When corundum-type Ti2O3 in R-3c (+0.5% uniaxial strain along [11-20]) is calculated with GFN1-xTB (tight binding), the theoretical band gap Eg is 0.00 eV. In the lab, unstrained Ti2O3 (R-3c) shows a band gap of 0.1 eV. When TaNbO5 in Pm, No. 6 (+1% biaxial strain in the (001) plane) is calculated with PBEsol, the longest Ta–neighbour distance in the first coordination sphere is 2.150 Å and the εzz (z normal to the (001) plane) is -0.640 %.